Simulation summary

- rocksalt MnSe: hybrid DFT (HSE06) (remark: not the ground state) max. atomic spin moment m$_{s}$ 4.541 μB
- lithium cobalt silver oxide Li$_{3}$Co$_{3}$AgO$_{6}$ (P1, no. 1): PBE+U max. atomic spin moment m$_{s}$ 2.680 μB
- Sr2RuSnO6 (I4/m), +1.6% biaxial strain in the (001) plane: DFT (r2SCAN) max. atomic spin moment m$_{s}$ 1.500 μB
- strontium yttrium nickel oxide Sr$_{3}$YNiO$_{6}$ (R$\bar{3}$c, no. 167): DFT (r2SCAN) max. atomic spin moment m$_{s}$ 1.040 μB